Computed values

HSE06 predicts that BaSb<sub>3</sub> in #14 ((001)-plane biaxial strain: -3.6%) has a maximum distance from Ba to its first-shell neighbors of 3.929 Å and a strain component in the direction normal to (001) of 3.175 %.

r²SCAN gives monoclinic BaBiO<sub>3</sub> in #12 ((001)-plane biaxial strain: -1.5%) a maximum distance from Ba to its first-shell neighbors of 2.812 Å and a strain component in the direction normal to (001) of 1.425 %.